Simulation summary

PBEsol ΔSCF on r²SCAN+rVV10 geometries predicts that a surface Co atom (bonded to 9 Co, and to C of the adsorbate; 0.4 Å above the adsorbate-free surface's top heavy atom) beside intact adsorbed 1,3-dimethylimidazol-2-ylidene on bare Co(0001) slab (adsorption density 1.19 nm⁻²) (remark: its lab check passed, but had no case like this; about the mean of a spin-split line) has a Co 2p3/2 core-level shift with respect to the substrate line of -0.04 eV.